DFT results

Crystal, Case, Method, Remark, Result
a-InGaO (In:Ga = 1:5), "Ga atom (bonded to 4 O; 3.86 Å from the defect) at an O vacancy (charge +2; the missing O was bonded to 3 Ga; nearest metals Ga at 2.2 Å, Ga at 2.3 Å, Ga at 2.3 Å, Ga at 3.4 Å and In at 3.4 Å)", r2SCAN, such values missed their lab check; a learned potential made the glass, nuclear quadrupole coupling constant C_Q of ⁷¹Ga -14.4 MHz; EFG tensor asymmetry 0.73
a-InGaZnO (In:Ga:Zn = 2:3:1), "Ga atom (bonded to 4 O; 3.41 Å from the defect) at interstitial H (charge +1; as a hydroxyl; nearest metals Ga at 2.4 Å, Ga at 2.6 Å, In at 2.7 Å, Ga at 2.8 Å and Ga at 3.0 Å)", LAK on r²SCAN geometries, such values missed their lab check; a learned potential made the glass, nuclear quadrupole coupling constant C_Q of ⁷¹Ga -19.7 MHz
a-GaZnO (Ga:Zn = 2:1), "Ga atom (with a share of the trapped electrons; neighbours O at 1.87, 1.95 and 2.01 Å; nearest metal Zn at 2.49 Å; 1.68 Å from the defect) at an O vacancy (charge 0; the missing O was bonded to 2 Ga and 1 Zn; nearest metals Zn at 1.6 Å, Ga at 1.7 Å, Ga at 2.4 Å, Ga at 3.1 Å and Ga at 3.2 Å)", LAK on r²SCAN geometries, such values missed their lab check; a learned potential made the glass, nuclear quadrupole coupling constant C_Q of ⁷¹Ga -31.7 MHz; EFG tensor asymmetry 0.53
a-InGaZnO (In:Ga:Zn = 1:2:1), "Ga atom (bonded to 4 O; to 5 O without the defect; 2.07 Å from the defect) at an O vacancy with two H 2.2 and 4.7 Å away (charge +2; as one H on metal and a hydroxyl; the missing O was bonded to 2 In, 1 Ga and 1 Zn; the metals nearest to the vacant site are Zn at 2.0 Å, Ga at 2.1 Å, In at 2.5 Å, In at 2.9 Å and Ga at 3.2 Å)", r2SCAN, such values missed their lab check; a learned potential made the glass, nuclear quadrupole coupling constant C_Q of ⁷¹Ga 13.7 MHz; EFG tensor asymmetry 0.29
amorphous Ga-Zn oxide (Ga:Zn = 5:1), "Ga atom (with a share of the trapped electrons; neighbours O at 1.90, 1.93 and 1.95 Å; nearest metal Ga at 2.41 Å; 3.92 Å from the defect) at interstitial H (charge -1; as a hydroxyl; nearest metals Zn at 2.5 Å, Ga at 2.5 Å, Ga at 2.6 Å, Ga at 2.6 Å and Ga at 2.8 Å)", LAK on r²SCAN geometries, such values missed their lab check; a learned potential made the glass; metals trap two of the electrons, nuclear quadrupole coupling constant C_Q of ⁷¹Ga -30.2 MHz; EFG tensor asymmetry 0.26
a-InGaZnO (In:Ga:Zn = 1:4:1), "Ga atom (bonded to 4 O; 3.21 Å from the defect) at an O vacancy (charge +2; the missing O was bonded to 1 Ga and 2 Zn; nearest metals Ga at 2.2 Å, Zn at 2.4 Å, Zn at 2.6 Å, Ga at 3.2 Å and Ga at 3.5 Å)", HSE06 on r²SCAN geometries, such values missed their lab check; a learned potential made the glass; includes a lasting rearrangement of the glass, nuclear quadrupole coupling constant C_Q of ⁷¹Ga -15.6 MHz
a-InGaO (In:Ga = 1:2), "Ga atom (bonded to 4 O at 1.85 to 1.89 Å), sample 7, generated by quenching, no defect introduced", r²SCAN with semicore states, such values missed their lab check; a learned potential made the glass, nuclear quadrupole coupling constant C_Q of ⁷¹Ga -17.0 MHz
amorphous Ga2O3, "Ga atom (bonded to 4 O; 3.52 Å from the defect) at interstitial H (charge -1; as a hydroxyl; nearest metals Ga at 2.4 Å, Ga at 2.6 Å, Ga at 2.6 Å, Ga at 2.7 Å and Ga at 2.8 Å)", HSE06 on r²SCAN geometries, such values missed their lab check; a learned potential made the glass; metals trap two of the electrons; includes a lasting rearrangement of the glass, nuclear quadrupole coupling constant C_Q of ⁷¹Ga -18.6 MHz